[HSE12s] Ca₆MgGa [No. 12]: electronic density of states near the Fermi level (within about 0.4 eV) = 0.671 states/eV per atom
[mBEEF] Ba₂IrO₄ [No. 139]: electronic density of states near the Fermi level (within about 0.4 eV) = 0.476 states/eV per atom
[r2SCAN+rVV10] YTe₂ [No. 129] (remark: doubtful): electronic density of states near the Fermi level (within about 0.4 eV) = 0.140 states/eV per atom
[HSE06] MgHf₂Zr [No. 99], Zn substituting for Mg, substituted fraction x = 1/9: electronic density of states near the Fermi level (within about 0.4 eV) = 0.742 states/eV per atom